Calculated properties

CrBa2P2 in Ibam, #72 by r2SCAN+rVV10 -> mean atomic volume 28.2 Å^3/atom
CuSrSb2 in P4/nmm, #129 by r2SCAN -> mean atomic volume 26.4 Å^3/atom
Tl2Au in I4/mcm, #140 by r2SCAN -> ρ 13.11 g/cm3, E_compound − E_competing phases 21 meV atom⁻¹, cohesive energy (E_coh) 2.57 eV per atom, DOS at E_F 0.34 per eV per atom
RuZrSi in P-62m, #189 by r2SCAN -> magnetization M 0.00 Bohr magnetons per atom
bismuth(III) fluoride in Pm-3m, #221 by r2SCAN -> formation energy -2.50 eV per atom; vs expt.: BiF3 (phase not stated): formation enthalpy -216 kcal/mol (298 K)
U3BaCs4O12 in Im-3, #204 by r2SCAN -> formation energy -2.98 eV per atom
Li2Mn3O7 in C2/m by r2SCAN+U -> mean atomic volume 9.8 Å^3/atom
(H3O)Cs2HSeO4(SeO4)·H2O in P1, #1 by r2SCAN -> ρ 2.59 g/cm3, E_compound − E_competing phases 19 meV atom⁻¹, cohesive energy (E_coh) 3.58 eV per atom
CoLi2O3 in C2/c, #15 by r2SCAN+U -> largest atomic magnetic moment 0.95 μ_B, μ_0M 0.00 T, energy change from FM to the most stable non-FM ordering -6 meV per magnetic atom
AlZn2CuSe4 in I-4, #82 by DD-r2SCANH with spin-orbit coupling -> theoretical energy gap 2.45 eV
Bi6Pd7La6 in Cm, #8 by r2SCAN -> electronic density of states (DOS) averaged over the emptier side 0.45 per eV per atom
FeCsO2 in Cc, #9, transition: Curie by r2SCAN disordered spins, mean field -> mean-field Curie temperature from disordered local moments 1818 K
scandium(III) fluoride in Fd-3m, #227, no spin by r2SCAN -> formation energy -4.23 eV per atom; vs expt.: ScF3 (ReO3 type, Pm-3m): formation enthalpy -1585.3 kJ/mol (298 K)
VCrCl2F4 in C2/c, #15 by r2SCAN+U -> maximal altermagnetic spin-splitting energy 0.21 eV, mean altermagnetic band splitting 0.062 eV, stabilization energy of the best altermagnetic state over the best non-altermagnetic state 0.7 meV per magnetic atom
Au2AgCsTe2 in C2/m, #12 by r2SCAN -> theoretical energy gap 1.70 eV
MgRuSe2 in P-3m1 by HSE06 -> theoretical lowest direct bandgap 1.54 eV
FeRuO3F2 in P-1 by r2SCAN -> ρ 5.26 g/cm3, cohesive energy (E_coh) 4.70 eV per atom
Be2Li10O7 in P-1, #2 by PBE -> ρ 2.05 g/cm3, cohesive energy (E_coh) 4.40 eV per atom
Ge9As2Te9 in Cm, #8 by PBEsol -> ρ 6.33 g/cm3
Li9Ni2O4F5 in Immm by r2SCAN+rVV10 -> mean atomic volume 8.5 Å^3/atom
orthorhombic YFO, transition: Néel by r2SCAN linear response, mean field -> mean-field Néel temperature T_N from linear-response theory 829 K
BiBa2F in P2_1/c, #14 by r2SCAN -> mean atomic volume 35.9 Å^3/atom
LuAlCl6 in R3 by HSE06 -> theoretical lowest direct bandgap 6.30 eV
AlLiNa2F6 in Fm-3m, #225 by PBE0 -> theoretical energy gap 9.80 eV